Computed values

With optB88-vdW//rev-vdW-DF2, we obtain for atomic I adsorbed on Si-terminated C54-TiSi2(111) precovered with 1.7 C6H6 per nm² (surface cell area 1.82 nm²) (remark: the same calculation in rev-vdW-DF2 missed its lab check on clean surfaces; the clean surface's cell may differ in width) a change in adsorption energy relative to the clean surface (positive = weaker binding) of -0.17 eV. Calculations on the reaction Al(N(CH3)2)2Cl* → Al(N(CH3)2)Cl* + N(CH3)2* on Al-terminated Ni2Al3(10-11) with harmonic transition-state theory on optB88-vdW//rev-vdW-DF2 (remark: the same calculation in rev-vdW-DF2 missed its lab check on barriers) yield a 200 °C forward rate constant, log10(k/s⁻¹) of 3.6, a 300 °C forward rate constant, log10(k/s⁻¹) of 5.3, a 400 °C forward rate constant, log10(k/s⁻¹) of 6.5, a log₁₀(k_−1/s⁻¹), reverse step, per site with θ = 1 for each reacting adsorbate, T = 300 °C of 6.8 and a log10 of the reactive sticking coefficient at 300 °C of 0.0. Calculations on perovskite SrHfO3 with 2 Gd for Sr and 1 Sr vacancy in 8 formula units (lowest arrangement found, stress-free, space group Pm) with r2SCAN+rVV10 (remark: not checked against measurements) yield a maximum deviation of oxygen from its ideal crystallographic position of 0.63 Å. Calculations on a Zn atom (bonded to 5 O; 3.79 Å from the defect) at an O vacancy holding one H (charge -1; as H on metal; the missing O was bonded to 2 In, 1 Ga and 1 Zn; nearest metals Ga at 2.1 Å, In at 2.2 Å, Zn at 2.2 Å, In at 2.4 Å and Zn at 3.2 Å) in amorphous 1:3:2 indium-gallium-zinc oxide with HSE06 on r2SCAN geometries (remark: such values missed their lab check; a learned potential made the glass; it may ionize in a larger cell; metals trap two of the electrons, and in HSE06 such forms are almost never as stable as charge +1) yield a ⁶⁷Zn C_Q of 26.5 MHz. With PBEsol + Landauer transport, we obtain for the Ag-doped Σ3 (111)[1-10] coherent twin grain boundary of fcc Rh (substituted for Rh, areal solute concentration 5.33 atoms/nm²) (remark: the same calculation in r2SCAN missed its lab check on pure metals' clean boundaries; may not be converged) an excess specific resistance relative to the clean boundary of 0.232 fΩ m², a resistance–area product (RA) of 0.310 fΩ m², an average reflection probability R of 40.6 % and a Landauer–Büttiker conductance per unit area of 1.310 ×10¹⁵ S/m². With r2SCAN ΔSCF, we obtain for substitutional Bi complexed with substitutional In (BiGe–InGe) in α-germanium (at the measured lattice, charge 0, atom: In with 3 Ge at 2.53 to 2.54 Å and 1 Bi at 2.81 Å, part of the defect) (remark: such values missed their lab check, which had only other elements; one k-point can split like atoms by about 0.3 eV) an In 3d BE shift referenced to the indium-on-germanium defect with charge -1 of 0.46 eV, an initial-state term of ΔEB(In 3d) (reference: In on the Ge site, defect charge -1) of 0.47 eV and a core-hole screening contribution to the In 3d binding-energy shift with respect to substitutional In_Ge with charge -1 of -0.01 eV. Calculations on O substituting for N at the Σ5 (310)[001] symmetric tilt grain boundary in rock-salt TiN (substituting for N 2.1 Å from the boundary plane, one solute atom per 0.57 nm²) with r2SCAN meta-GGA (remark: not checked against measurements) yield an E_seg vs. substitutional solute in bulk TiN (E_seg < 0: segregation favored) of -0.63 eV. Calculations on an O atom (bonded to 1 In and 2 Ga; 3.29 Å from the defect) at an O vacancy holding one H (charge +1; as H on metal; the missing O was bonded to 2 In and 2 Ga; nearest metals In at 2.1 Å, Ga at 2.2 Å, Ga at 2.4 Å, In at 2.5 Å and Zn at 2.9 Å) in amorphous 2:3:1 indium-gallium-zinc oxide with HSE06 on r2SCAN geometries (remark: such values missed their lab check; a learned potential made the glass) yield an electric quadrupole coupling constant C_Q of the O-17 nucleus of 5.77 MHz. Calculations on an O atom (bonded to 2 In, 1 Ga and 1 Zn; 2.89 Å from the defect) at an O vacancy holding one H (charge +1; as H on metal; the missing O was bonded to 2 In and 2 Zn; nearest metals Zn at 2.0 Å, In at 2.1 Å, In at 2.4 Å, Zn at 2.5 Å and Zn at 3.5 Å) in amorphous 2:1:3 indium-gallium-zinc oxide with r2SCAN meta-GGA (remark: such values missed their lab check; a learned potential made the glass) yield an electric quadrupole coupling constant C_Q of the O-17 nucleus of 1.80 MHz and a ηQ of 0.37. With HSE06 hybrid DFT, we obtain for a N-on-O substitution complexed with a Zr-on-Al substitution (NO–ZrAl) in alpha-aluminum(III) oxide (lowest-energy configuration for each charge state) (remark: the supercell may bias an open shell's anisotropy; not checked against measurements) a dΔE_f/dε for (001) in-plane biaxial strain (positive in tension), q = -1, εF = 0 at the VBM of -517 meV/%, a lowest slope of formation energy vs. tensile strain among defect orientations, uniaxial stress along [100], charge -1, Fermi level at the valence band maximum of -195 meV/% and an upper limit over orientations of the formation energy vs. tensile strain slope, uniaxial stress along [100], charge -1, Fermi energy at the valence band edge of -156 meV/%. With r2SCAN on r2SCAN+rVV10 geometries, we obtain for the reaction Zr-O + H2S → Zr-SH + H-O of one molecule with one Zr-O bond in ZrO2 in non-crystalline form (at a typical 2.18 Å bond making Zr–O–Zr angles of 102° and 103°, target Zr bonded to 7 O, leaving O to 3 Zr) (remark: the same calculation in r2SCAN+rVV10 missed its lab check on reaction energies; a learned potential made the glass; other bonds change too; the search is unsure in glasses with a metal; the attacked bond doesn't fully break) a reaction energy relative to the gas-phase molecule and the pristine glass (negative = exothermic) of 2.21 eV. Calculations on a gain peak (mostly the rock of CH3 bonded to C; the higher in wavenumber of 2 such) in the infrared difference spectrum (after less before, reacting groups only, field normal to the surface, 20 cm-1 line width) of the step O-SiMe3* + [AlMe2(OiPr)]2 → O-Al2Me3(OiPr)2* + SiMe4 (earlier: SiMe3(NMe2) binds at O-H and loses NMe2 as HNMe2) on α-cristobalite SiO2(101) with 4.9 single silanols per nm² (1.6 nm² cell) with r2SCAN+rVV10 (remark: not checked against measurements; the product may have lower forms) yield an IR intensity gain per cell, expressed as a single line of equal peak height of 71 km/mol. With ωB97X-D3(BJ), we obtain for gaseous Al(CH3CH(CH3)O)(SiHClCH3)(CH3) a total dipole moment of 2.11 D. With HSE06 hybrid DFT, we obtain for substitutional O (OSi) in diamond cubic elemental silicon (total spin moment of 1 μB in the +1 charge state and 0 μB in the 0 charge state) (remark: it has rearranged away from the named sites; a lower electronic state was found; one vibration describes it poorly; from an extrapolated curve; such barriers missed their lab check, and real ones can be far lower) a Marcus hole-capture barrier, q = 0 of 0.09 eV. With DD-PBE0 on HSE06 geometries, we obtain for B on Si's site next to Cl on C's site in 4H-SiC (P63mc) (4H polytype, charge -1, spin 1/2, on the hexagonal site of C and the quasi-cubic site of Si, about C1 symmetry, nucleus: Cl with 2 Si at 2.14 to 2.44 Å and 1 B at 2.31 Å, part of the defect, 2.44 Å from the atom with the most spin) (remark: the isotropic part lacks core polarization) an isotropic part of the ³⁵Cl hyperfine interaction of 42.1 MHz and an anisotropic ³⁵Cl hyperfine parameter b (A∥ = a + 2b) of 2.87 MHz. With HSE06 hybrid DFT, we obtain for a N-on-O substitution complexed with a N-on-O substitution (NO–NO) in hafnon (hafnium(IV) silicate) (lowest-energy configuration for each charge state) (remark: the pair may not be bound; not checked against measurements) a relaxation volume of the defect with charge -2, electron chemical potential at the VBM of 7.2 Å3, a defect relaxation volume in charge state -2 at EF = E_CBM of -0.7 Å3, a dΔE_f/dε for (001) in-plane biaxial strain (positive in tension), q = -2, εF = 0 at the VBM of -98 meV/% and a strain derivative of the defect formation energy under uniaxial tension along [100], charge state -2, Fermi level at the VBM of -46 meV/%.